Calculated properties

Q: What does r²SCAN give for La<sub>2</sub>Rh<sub>2</sub>In (P4/mbm)?
A: The percent a-axis strain at 1% volumetric strain is 0.35 and the Δc/c (%) per 1% ΔV/V is 0.30.

Task: estimate the r²SCAN result for Sc2GeO5 (C2/c).
Answer: percent a-axis strain at 1% volumetric strain 0.13, relative change in lattice constant b (%) for a volume expansion of 1% 0.38 and Δc/c (%) per 1% ΔV/V 0.41

Task: estimate the r²SCAN result for IrP<sub>2</sub> (P2<sub>1</sub>/c).
Answer: percent a-axis strain at 1% volumetric strain 0.36, relative change in lattice constant b (%) for a volume expansion of 1% 0.30 and Δc/c (%) per 1% ΔV/V 0.31

Task: estimate the r²SCAN result for PdF<sub>3</sub> (R-3c) (remark: In frozen waves, with the same functional and other k-points, the mode nearest to the one at 531i cm⁻¹ lies at 493i, so that frequency is doubtful; In frozen waves, with the same functional and other k-points, the mode nearest to the one at 197i cm⁻¹ lies at 111i, so that frequency is doubtful).
Answer: percent a-axis strain at 1% volumetric strain 0.54 and Δc/c (%) per 1% ΔV/V -0.08

Q: What does r2SCAN+rVV10 give for TlErS<sub>2</sub> (R-3m)?
A: The percent a-axis strain at 1% volumetric strain is 0.34 and the Δc/c (%) per 1% ΔV/V is 0.32.

Task: estimate the r2SCAN+U result for BaVF4 (Cmcm).
Answer: percent a-axis strain at 1% volumetric strain 0.19, relative change in lattice constant b (%) for a volume expansion of 1% 0.76 and Δc/c (%) per 1% ΔV/V 0.05

Task: estimate the r²SCAN result for Ca<sub>3</sub>ZnO<sub>4</sub> (P4/mmm).
Answer: percent a-axis strain at 1% volumetric strain 0.35 and Δc/c (%) per 1% ΔV/V 0.30

Task: estimate the r2SCAN+rVV10 result for AgHg<sub>2</sub>AlSe<sub>4</sub> (I-42m).
Answer: percent a-axis strain at 1% volumetric strain 0.27 and Δc/c (%) per 1% ΔV/V 0.45

Task: estimate the r2SCAN+U result for KFe<sub>3</sub>(SO<sub>4</sub>)<sub>2</sub>(OH)<sub>6</sub> (R-3m).
Answer: percent a-axis strain at 1% volumetric strain 0.18 and Δc/c (%) per 1% ΔV/V 0.64

Task: estimate the r2SCAN+rVV10 result for hexagonal CdSe.
Answer: percent a-axis strain at 1% volumetric strain 0.34 and Δc/c (%) per 1% ΔV/V 0.33

Task: estimate the r²SCAN result for delafossite PdRhO<sub>2</sub>.
Answer: percent a-axis strain at 1% volumetric strain 0.46 and Δc/c (%) per 1% ΔV/V 0.08

Q: What does r²SCAN give for CrB-type HfNi?
A: The percent a-axis strain at 1% volumetric strain is 0.41, the relative change in lattice constant b (%) for a volume expansion of 1% is 0.32 and the Δc/c (%) per 1% ΔV/V is 0.28.

Q: What does r²SCAN give for K<sub>2</sub>CdAu<sub>4</sub>S<sub>4</sub> (Ibam)?
A: The percent a-axis strain at 1% volumetric strain is 0.18, the relative change in lattice constant b (%) for a volume expansion of 1% is 0.51 and the Δc/c (%) per 1% ΔV/V is 0.31.

Q: What does r²SCAN give for BaTiOF4 (Pbcm, no. 57)?
A: The percent a-axis strain at 1% volumetric strain is 0.71, the relative change in lattice constant b (%) for a volume expansion of 1% is 0.13 and the Δc/c (%) per 1% ΔV/V is 0.16.

Task: estimate the r²SCAN result for K<sub>3</sub>LaTe<sub>2</sub>O<sub>9</sub> (P6<sub>3</sub>/mmc).
Answer: percent a-axis strain at 1% volumetric strain 0.42 and Δc/c (%) per 1% ΔV/V 0.17

Task: estimate the r2SCAN+rVV10 result for SeO<sub>2</sub> (P4<sub>2</sub>/mbc).
Answer: percent a-axis strain at 1% volumetric strain 0.43 and Δc/c (%) per 1% ΔV/V 0.15

Task: estimate the r²SCAN result for Sc<sub>6</sub>IrO<sub>12</sub> (R-3).
Answer: percent a-axis strain at 1% volumetric strain 0.34 and Δc/c (%) per 1% ΔV/V 0.31

Q: What does r2SCAN+rVV10 give for Sb<sub>3</sub>AsS<sub>6</sub> (P2<sub>1</sub>/m)?
A: The percent a-axis strain at 1% volumetric strain is 0.29, the relative change in lattice constant b (%) for a volume expansion of 1% is 0.11 and the Δc/c (%) per 1% ΔV/V is 0.65.

Q: What does r2SCAN+rVV10 give for LaCuSb<sub>2</sub> (P4/nmm)?
A: The percent a-axis strain at 1% volumetric strain is 0.24 and the Δc/c (%) per 1% ΔV/V is 0.52.

Q: What does r²SCAN give for ScMnGe (P-62m)?
A: The percent a-axis strain at 1% volumetric strain is 0.37 and the Δc/c (%) per 1% ΔV/V is 0.27.

Task: estimate the r²SCAN result for CuPdTeO<sub>6</sub> (C2/c).
Answer: percent a-axis strain at 1% volumetric strain 0.32, relative change in lattice constant b (%) for a volume expansion of 1% 0.04 and Δc/c (%) per 1% ΔV/V 0.73

Q: What does r²SCAN give for YRu<sub>2</sub>Si<sub>2</sub> (I4/mmm)?
A: The percent a-axis strain at 1% volumetric strain is 0.28 and the Δc/c (%) per 1% ΔV/V is 0.45.

Task: estimate the r2SCAN+rVV10 result for CdIn<sub>4</sub>I<sub>6</sub> (P4/mnc).
Answer: percent a-axis strain at 1% volumetric strain 0.38 and Δc/c (%) per 1% ΔV/V 0.24

Task: estimate the r²SCAN result for MgAl<sub>10</sub>O<sub>16</sub> (R3m).
Answer: percent a-axis strain at 1% volumetric strain 0.31 and Δc/c (%) per 1% ΔV/V 0.37